DFT results

loss of the cyclic CCHCHCHCHCH ligand from adsorbed Ru(cyclo-CCHCHCHCHCH) to the Ru(0001) surface, leaving Ru*; rev-vdW-DF2; transition-state Ru–C bond length for the bond being broken: 2.73 Å; rigid-slab imaginary frequency at the first-order saddle point, given as a positive number: 62 1/cm; net Bader charge on the adsorbate in the activated complex: -0.57 e; ZPE(TS) − ZPE(reactant state): -0.04 eV